Al3 Mn1 Ni2 (P4/mmm, tetragonal), (110) surface, 5.9-Å-thick slab | DFT-PBEsol | average DOS within approximately ±0.2 eV of the Fermi level: 0.658 states/eV per atom | spin polarization around the Fermi energy: -11.95 % | highest spin magnetic moment among all atomic sites: 2.916 Bohr magnetons
Ca2LaAu2 (P4/mbm) | DFT (r2SCAN) (remark: doubtful) | average DOS within approximately ±0.2 eV of the Fermi level: 0.639 states/eV per atom
Al3 Nb5, (101) surface slab, roughly 11 Å in thickness, outermost Nb sites occupied by Zr | hybrid DFT (HSE06) | average DOS within approximately ±0.2 eV of the Fermi level: 0.606 states/eV per atom
Nb2Co3Ag (Ama2), (010) surface, 12.4 Å film | vdW-DF-cx | average DOS within approximately ±0.2 eV of the Fermi level: 1.280 states/eV per atom
uranium boron carbide (UBC) (Cmcm, orthorhombic), (100) surface, 7.2-Å-thick slab | PBEsol+SOC | average DOS within approximately ±0.2 eV of the Fermi level: 1.694 states/eV per atom
VRu3 (P63/mmc) | BLYP | average DOS within approximately ±0.2 eV of the Fermi level: 1.365 states/eV per atom
NiNbP2 (P63/mmc) | DFT-PBEsol | average DOS within approximately ±0.2 eV of the Fermi level: 0.417 states/eV per atom | arithmetic mean of the Voigt and Reuss shear moduli: 114.8 GPa | Young's modulus E in the Hill approximation: 288.4 GPa | single-crystal elastic constant C11: 308.5 GPa | single-crystal elastic constant C12: 137.8 GPa | single-crystal elastic constant C13: 125.8 GPa
Ge4 Mo1 W1, (110) surface slab, thickness t ≈ 9 Å | HSE12 | average DOS within approximately ±0.2 eV of the Fermi level: 0.341 states/eV per atom
Co2 Ga1 Ir1 (F4̄3m, cubic), (110) surface, 8.2-Å-thick slab | HSE12s | average DOS within approximately ±0.2 eV of the Fermi level: 0.278 states/eV per atom | spin polarization around the Fermi energy: 3.97 % | highest spin magnetic moment among all atomic sites: 2.589 Bohr magnetons
α′-Ag3In (Pm-3m) | rMS-RPBEl | average DOS within approximately ±0.2 eV of the Fermi level: 0.291 states/eV per atom | ⟨vF⟩: 12.74 10⁵ m/s
Ga1 Ge2 Na5 (P2₁/m, monoclinic), (100) surface, 11.1-Å-thick slab | WC | average DOS within approximately ±0.2 eV of the Fermi level: 0.104 states/eV per atom
Nb5 W3 (P4/mmm, tetragonal), (110) surface, 6.8-Å-thick slab | hybrid DFT (HSE06) | average DOS within approximately ±0.2 eV of the Fermi level: 0.839 states/eV per atom
Ba1 Ge1 O6 Os1 (P312, trigonal) | DFT-PBEsol | average DOS within approximately ±0.2 eV of the Fermi level: 0.536 states/eV per atom | arithmetic mean of the Voigt and Reuss shear moduli: 34.41 GPa | Young's modulus E in the Hill approximation: 91.94 GPa | single-crystal elastic constant C11: 212.2 GPa | single-crystal elastic constant C12: 116.4 GPa | single-crystal elastic constant C13: 50.51 GPa
LaYAgAl (P4mm) | hybrid DFT (HSE06) | average DOS within approximately ±0.2 eV of the Fermi level: 0.558 states/eV per atom | ⟨vF⟩: 4.071 10⁵ m/s
Co1 H6 La1 Sr1 (F4̄3m, cubic), (110) surface, 7.7-Å-thick slab | DFT-PBEsol | average DOS within approximately ±0.2 eV of the Fermi level: 0.387 states/eV per atom | spin polarization around the Fermi energy: 43.54 % | highest spin magnetic moment among all atomic sites: 0.279 Bohr magnetons
orthorhombic MnCoGe, (010) surface, 3.7-Å-thick slab | DFT (LDA) | average DOS within approximately ±0.2 eV of the Fermi level: 0.892 states/eV per atom | spin polarization around the Fermi energy: -48.59 % | highest spin magnetic moment among all atomic sites: 3.710 Bohr magnetons
PdNiP (P4/nmm) | hybrid DFT (HSE06) | average DOS within approximately ±0.2 eV of the Fermi level: 0.490 states/eV per atom
silicon monotelluride (SiTe) (R3̄m, rhombohedral), two-dimensional crystal, number of layers: 2 | r2SCAN+rVV10 | average DOS within approximately ±0.2 eV of the Fermi level: 0.117 states/eV per atom
HfTiPdCu (P4mm) | DFT-PBEsol | average DOS within approximately ±0.2 eV of the Fermi level: 0.543 states/eV per atom | arithmetic mean of the Voigt and Reuss shear moduli: 66.05 GPa | Young's modulus E in the Hill approximation: 173.1 GPa | single-crystal elastic constant C11: 201.6 GPa | single-crystal elastic constant C12: 125.2 GPa | single-crystal elastic constant C13: 125.0 GPa
Al5 Cu1 Ni2 Ti2 (P4/mbm, tetragonal), (100) surface, 4.3-Å-thick slab | DFT-PBEsol | average DOS within approximately ±0.2 eV of the Fermi level: 0.977 states/eV per atom
Au1 Pd1 Sb2 (P3̄m1, trigonal), (101̄0) surface, 7.4-Å-thick slab | DFT (r2SCAN) | average DOS within approximately ±0.2 eV of the Fermi level: 0.479 states/eV per atom
Pt1 Ru1 (P4/mmm, tetragonal), (110) surface, 5.7-Å-thick slab | DFT (r2SCAN) | average DOS within approximately ±0.2 eV of the Fermi level: 1.308 states/eV per atom
Au1 Cu1 Ni2 Sn4 (P3̄m1, trigonal), (101̄0) surface, 7.0-Å-thick slab | GAM | average DOS within approximately ±0.2 eV of the Fermi level: 0.615 states/eV per atom
Al1 Ni1 Rh1 Y2 (Imm2, orthorhombic), (100) surface, 8.2-Å-thick slab | r2SCAN+rVV10 | average DOS within approximately ±0.2 eV of the Fermi level: 0.805 states/eV per atom
Cu1 In1 Lu1 (P6̄2m, hexagonal), (101̄0) surface, 6.3-Å-thick slab | DFT-PBEsol | average DOS within approximately ±0.2 eV of the Fermi level: 0.879 states/eV per atom
Ir1 Nd1 Si3 (I4mm, tetragonal) | DFT-PBEsol | average DOS within approximately ±0.2 eV of the Fermi level: 1.096 states/eV per atom | spin polarization around the Fermi energy: 74.42 % | highest spin magnetic moment among all atomic sites: 3.167 Bohr magnetons
Sc4Pd5Ag (P4/mmm), (110) surface, 9.3 Å film | MS0 (remark: doubtful) | average DOS within approximately ±0.2 eV of the Fermi level: 0.481 states/eV per atom
Al1 Ti2 (P6̄2m, hexagonal), (101̄0) surface, 8.7-Å-thick slab | hybrid DFT (HSE06) | average DOS within approximately ±0.2 eV of the Fermi level: 0.399 states/eV per atom
La5 Pt1 Zn4 (P4/mmm, tetragonal), (110) surface, 10.4-Å-thick slab | hybrid DFT (HSE06) | average DOS within approximately ±0.2 eV of the Fermi level: 0.651 states/eV per atom
elemental gallium (Ga) (Cmcm, orthorhombic), (010) surface, 16.0-Å-thick slab | hybrid DFT (HSE06) | average DOS within approximately ±0.2 eV of the Fermi level: 0.311 states/eV per atom
Mo3 S4 Se4 Ta1 (Pm, monoclinic), two-dimensional crystal, number of layers: 2 | rev-vdW-DF2 | average DOS within approximately ±0.2 eV of the Fermi level: 0.309 states/eV per atom
Ge2SnTe4 (C2/m) | r2SCAN+SOC | average DOS within approximately ±0.2 eV of the Fermi level: 0.386 states/eV per atom